Simulation summary

We ran r2SCAN on the (10-14) ZrTiN2 surface in R-3m and found that its work function is 2.4 eV.
We ran r2SCAN on Ba2Te7O16 in P1 and found that its energy of formation is -1.4 eV per atom.
When Y4MgAg3 in Im-3m is calculated with PBEsol, the density is 6.17 g/cm³, the energy above competing phases is 25 meV/atom and the states at Fermi level is 0.75 per eV per atom.
We ran r2SCAN+rVV10 on ZnInN2 in I-42d and found that its energy of formation is 0.2 eV per atom.
We ran r2SCAN on GaAl4N5 in P3m1 and found that its volume is 11 Å³ per atom.
When BiRuO4 in P21/c is calculated with r2SCAN+U (remark: without LO-TO splitting), the top optical phonon is 753 cm⁻¹.
We ran r2SCAN+rVV10 on the (110) Au2Sb2TeSe surface in P-1 and found that its surface energy is 0.4 J/m².
When CaGa2AlON3 in P63mc is calculated with r2SCAN, the volume is 12 Å³ per atom.
We ran DD-r2SCANH with spin-orbit coupling on Na2ZnSnSe4 in I-42m and found that its excess of the least direct gap over the band gap by DD-r2SCANH is 0.16 eV.
When CuCoO2 delafossite (temperature: 300, mass of: Co, mass: 192.2) is calculated with Boltzmann equation in r2SCAN, with Co's mass set to 192.2, the share of the lattice thermal conductivity that is tunnelling between modes at 300 K by the Boltzmann equation in r2SCAN, with one element's mass changed is 0.08 %, the share of the heat-carrying phonons' scattering that is by four-phonon collisions at 300 K by the Boltzmann equation in r2SCAN, with one element's mass changed is 15.0 %, the free path beyond which half of the heat is carried at 300 K by the Boltzmann equation in r2SCAN, with one element's mass changed is 185.0 nm, the lattice thermal conductivity along a at 300 K by the Boltzmann equation in r2SCAN, with one element's mass changed is 93.17 W/(m K), the lattice thermal conductivity along b at 300 K by the Boltzmann equation in r2SCAN, with one element's mass changed is 93.17 W/(m K) and the lattice thermal conductivity along c at 300 K by the Boltzmann equation in r2SCAN, with one element's mass changed is 69.21 W/(m K).
We ran Boltzmann equation in r2SCAN+rVV10 on YGeSbTe4 in Cm and found that its share of the lattice thermal conductivity that is tunnelling between modes at 300 K by the Boltzmann equation in r2SCAN is 4.00 %, its ratio of the best direction's lattice thermal conductivity to the worst's at 300 K by the Boltzmann equation in r2SCAN is 2.98, its lattice thermal conductivity in its worst direction at 300 K by the Boltzmann equation in r2SCAN is 0.87 W/(m K), its mean width of the phonons, as a share of their frequency, at 300 K by the Boltzmann equation in r2SCAN is 1.80 % and its mean lattice thermal conductivity at 300 K by the Boltzmann equation in r2SCAN is 1.68 W/(m K).
We ran r2SCAN on Hf3ZrO8 in P-1 and found that its static permittivity is 22.